Computed values

When LaLuO<sub>3</sub> in P6<sub>3</sub>/mmc is calculated with DFT-HSE06, the computed smallest direct gap is 4.843 eV. Experiment gives LaLuO3 (perovskite, Pnma) an optical gap of 5.6 eV.